Calculated properties

Crystal & Space group & Method & Result \\
\hline
triclinic C$_{28}$H$_{26}$CuN$_4$O$_6$ & P$\bar{1}$ & r2SCAN+rVV10 & electrons per atom (filled shells, N 2p) 3.5; band centre from the valence band top (filled shells, N 2p) -5.58 eV; electrons per atom (filled shells, H 1s) 0.7; band centre from the valence band top (filled shells, H 1s) -6.11 eV; electrons per atom (filled shells, Cu 3d) 9.3; band centre from the valence band top (filled shells, Cu 3d) -2.34 eV \\
Hf6C & P-31m & r2SCAN meta-GGA & electrons per atom (filled shells, Hf 5d) 2.9; band centre from the Fermi level (filled shells, Hf 5d) -1.60 eV; electrons per atom (filled shells, C 2p) 3.4; band centre from the Fermi level (filled shells, C 2p) -3.34 eV \\
triclinic C$_3$H$_9$N$_3$O$_3$ & P$\bar{1}$ & r2SCAN+rVV10 & electrons per atom (filled shells, N 2p) 3.3; band centre from the valence band top (filled shells, N 2p) -5.73 eV \\
orthorhombic LiMgAsO$_4$ & Pnma & r2SCAN meta-GGA & electrons per atom (filled shells, As 4s) 0.5; band centre from the valence band top (filled shells, As 4s) -7.92 eV; electrons per atom (filled shells, As 4p) 1.2; band centre from the valence band top (filled shells, As 4p) -4.44 eV; electrons per atom (filled shells, O 2p) 5.1; band centre from the valence band top (filled shells, O 2p) -2.13 eV \\
orthorhombic C$_{10}$H$_{10}$AuCl$_5$N$_2$ & Ibam & r2SCAN+rVV10 & electrons per atom (filled shells, C 2p) 2.7; band centre from the valence band top (filled shells, C 2p) -4.92 eV; electrons per atom (filled shells, Cl 3p) 5.5; band centre from the valence band top (filled shells, Cl 3p) -1.34 eV \\
tetragonal Ag$_5$Au & P4/mmm & r2SCAN meta-GGA & electrons per atom (filled shells, Ag 4d) 9.9; band centre from the Fermi level (filled shells, Ag 4d) -4.75 eV; electrons per atom (filled shells, Au 5d) 9.8; band centre from the Fermi level (filled shells, Au 5d) -4.34 eV \\
Tl2NiCl2F2 & C2/m & r2SCAN+U+rVV10 & electrons per atom (filled shells, Cl 3p) 5.5; band centre from the valence band top (filled shells, Cl 3p) -2.10 eV; electrons per atom (filled shells, F 2p) 5.6; band centre from the valence band top (filled shells, F 2p) -3.39 eV \\
orthorhombic BaPtIn$_2$ & Cmcm & r2SCAN meta-GGA & electrons per atom (filled shells, In 5p) 2.3; band centre from the Fermi level (filled shells, In 5p) -2.76 eV \\
monoclinic MgV$_3$O$_8$ & P2$_1$/c & r2SCAN+U & electrons per atom (filled shells, V 3d) 2.9; band centre from the valence band top (filled shells, V 3d) -4.34 eV; electrons per atom (filled shells, O 2p) 4.8; band centre from the valence band top (filled shells, O 2p) -3.68 eV \\
orthorhombic YNiPd & Imma & r2SCAN meta-GGA & electrons per atom (filled shells, Y 4d) 2.1; band centre from the Fermi level (filled shells, Y 4d) -2.66 eV; electrons per atom (filled shells, Ni 3d) 8.9; band centre from the Fermi level (filled shells, Ni 3d) -1.62 eV; electrons per atom (filled shells, Pd 4d) 9.3; band centre from the Fermi level (filled shells, Pd 4d) -3.68 eV \\
monoclinic Sr$_6$IrAu$_3$ & P2$_1$/c & r2SCAN meta-GGA & electrons per atom (filled shells, Ir 5d) 9.0; band centre from the Fermi level (filled shells, Ir 5d) -1.66 eV; electrons per atom (filled shells, Au 5d) 9.9; band centre from the Fermi level (filled shells, Au 5d) -4.52 eV \\
orthorhombic YAg$_2$InS$_4$ & Imma & r2SCAN meta-GGA & electrons per atom (filled shells, Ag 4d) 9.9; band centre from the valence band top (filled shells, Ag 4d) -2.96 eV; electrons per atom (filled shells, Y 4d) 1.7; electrons per atom (filled shells, In 5s) 0.9; band centre from the valence band top (filled shells, In 5s) -6.17 eV; electrons per atom (filled shells, In 5p) 1.5 \\
monoclinic Mg$_3$Mn$_4$S$_8$ & C2/m & r2SCAN meta-GGA & electrons per atom (filled shells, Mn 3d) 5.2; band centre from the Fermi level (filled shells, Mn 3d) -3.55 eV; electrons per atom (filled shells, S 3p) 5.1; band centre from the Fermi level (filled shells, S 3p) -3.52 eV \\
tetragonal TiMnRuSn & I$\bar{4}$m2 & r2SCAN meta-GGA & electrons per atom (filled shells, Sn 5s) 1.3; band centre from the valence band top (filled shells, Sn 5s) -8.82 eV; electrons per atom (filled shells, Sn 5p) 3.2; band centre from the valence band top (filled shells, Sn 5p) -3.89 eV \\
monoclinic Sc$_4$SnAsTe$_2$ & P2/m & r2SCAN meta-GGA & electrons per atom (filled shells, Te 5p) 4.7; band centre from the Fermi level (filled shells, Te 5p) -4.05 eV \\
orthorhombic C3H7CdNO6 & Pna21 & r2SCAN+rVV10 & electrons per atom (filled shells, C 2p) 2.0; band centre from the valence band top (filled shells, C 2p) -5.73 eV; electrons per atom (filled shells, O 2p) 4.8; band centre from the valence band top (filled shells, O 2p) -2.90 eV \\
ZrSn3F10 & Cmcm & r2SCAN meta-GGA & electrons per atom (filled shells, F 2p) 5.6; band centre from the valence band top (filled shells, F 2p) -3.62 eV \\
Ba2NdNbO6 & Fm-3m & r2SCAN meta-GGA & electrons per atom (filled shells, Ba 5p) 5.9; band centre from the valence band top (filled shells, Ba 5p) -11.15 eV; electrons per atom (filled shells, Nd 5d) 1.4; band centre from the valence band top (filled shells, Nd 5d) -2.29 eV; electrons per atom (filled shells, Nb 4d) 2.5; band centre from the valence band top (filled shells, Nb 4d) -3.15 eV \\
TiTa4Nb3 & Pmmm & r2SCAN meta-GGA & electrons per atom (filled shells, Ti 3d) 2.8; band centre from the Fermi level (filled shells, Ti 3d) -1.24 eV; electrons per atom (filled shells, Ta 5d) 4.0; band centre from the Fermi level (filled shells, Ta 5d) -1.62 eV; electrons per atom (filled shells, Nb 4d) 4.4; band centre from the Fermi level (filled shells, Nb 4d) -1.70 eV \\
hexagonal Sr$_3$NiIn$_3$Ge$_2$ & P$\bar{6}$2m & r2SCAN meta-GGA & electrons per atom (filled shells, Ge 4s) 1.6; band centre from the Fermi level (filled shells, Ge 4s) -7.88 eV; electrons per atom (filled shells, Ge 4p) 3.5; band centre from the Fermi level (filled shells, Ge 4p) -1.61 eV \\
monoclinic YbReN$_3$ & C2/c & r2SCAN meta-GGA & electrons per atom (filled shells, Yb 5d) 1.1; band centre from the valence band top (filled shells, Yb 5d) -4.62 eV; electrons per atom (filled shells, Yb 4f) 13.6; band centre from the valence band top (filled shells, Yb 4f) -0.25 eV; electrons per atom (filled shells, Re 5d) 4.3; band centre from the valence band top (filled shells, Re 5d) -6.12 eV \\
orthorhombic Sr$_2$Ag$_4$Zn$_3$ & Fmmm & r2SCAN meta-GGA & electrons per atom (filled shells, Ag 4d) 9.9; band centre from the Fermi level (filled shells, Ag 4d) -5.07 eV; electrons per atom (filled shells, Zn 3d) 10; band centre from the Fermi level (filled shells, Zn 3d) -7.49 eV \\
cubic Ca$_6$Sn$_2$NCl & Fm$\bar{3}$m & r2SCAN+rVV10 & electrons per atom (filled shells, Cl 3p) 5.7; band centre from the valence band top (filled shells, Cl 3p) -7.81 eV \\
tetragonal Ti$_4$SiBi$_2$ & I4/mcm & r2SCAN meta-GGA & electrons per atom (filled shells, Ti 3d) 3.0; band centre from the Fermi level (filled shells, Ti 3d) -1.46 eV; electrons per atom (filled shells, Si 3p) 3.1; band centre from the Fermi level (filled shells, Si 3p) -3.74 eV; electrons per atom (filled shells, Bi 6s) 1.7; band centre from the Fermi level (filled shells, Bi 6s) -11.28 eV \\